Simulation summary

Calculations on the aqueous conversion of [LaF3(H2O)5] (distorted dodecahedral, singlet) to [LaF3(H2O)3] (octahedral, singlet) (reaction balanced with liquid water) with ωB97M-V/SMD//B3LYP-D4 with no outer waters (remark: not checked against measurements) yield a standard Gibbs energy change at 25 °C of -14.5 kJ/mol.
With ωB97X-D3(BJ), we obtain for gaseous ZnCl2(OH2)⁻ (doublet, in loosely held pieces, anion of: aquadichlorozinc) a Hirshfeld charge on the Zn atom of 0.06 e, a Hirshfeld charge on each Cl atom of -0.45 e, a Hirshfeld spin population on the Zn atom of 0.81 and a Hirshfeld spin population on each Cl atom of 0.10.